ZnTe, doped with 10^17.5 cm⁻³ As, grown at 700 °C with anion share 0 by VASP (PBEsol) (remark: in holes, at the solubility limit) -> base-10 logarithm of the doping limit per cm³ 20.19
crystal of WS₂ with tantalum doping of 10^20.23 per cm³, thermally annealed at 425 °C following 600 °C growth at anion share 0.3 under hydrogen at 10^−3.5 bar by our DFT code (r²SCAN) (remark: hydrogen from H2 or its compound with the anion, whichever gives it the lower chemical potential; in holes, at the solubility limit) -> base-10 logarithm of the doping limit per cm³ 20.43
germanium (dopant: gallium, concentration: 10^19.84 atoms/cm³, growth temperature: 820 °C) by VASP (PBEsol with hybrid band edges) (remark: in holes, at the solubility limit) -> base-10 logarithm of the doping limit per cm³ 20.60
SnS, doped with 10^19.6 cm⁻³ Na, grown at 500 °C with anion share 1 and 10^−4 bar of hydrogen, annealed at 350 °C by our DFT code (r²SCAN) (remark: hydrogen from H2 or its compound with the anion, whichever gives it the lower chemical potential; in holes, at the solubility limit) -> base-10 logarithm of the doping limit per cm³ 20.48
Be-doped GaAs (10^19.65 cm⁻³) grown at 700 °C with an anion share of 0.5 by our DFT code (r²SCAN) (remark: in holes, at the solubility limit) -> base-10 logarithm of the doping limit per cm³ 20.49
Be-doped BP (10^18 cm⁻³) grown at 1100 °C with an anion share of 0.2 by our DFT code (r²SCAN) (remark: in holes, at the solubility limit) -> base-10 logarithm of the doping limit per cm³ 19.47
GaSb, doped with 10^19.95 cm⁻³ Zn, grown at 500 °C with anion share 0.7 and 10^−1 bar of hydrogen, annealed at 400 °C by VASP (PBEsol with hybrid band edges) (remark: in holes, at the solubility limit) -> base-10 logarithm of the doping limit per cm³ 20.20
Na-doped SnSe (10^17.5 cm⁻³) grown at 700 °C with an anion share of 1 by VASP (PBEsol with hybrid band edges) (remark: in holes, at the solubility limit) -> base-10 logarithm of the doping limit per cm³ 20.44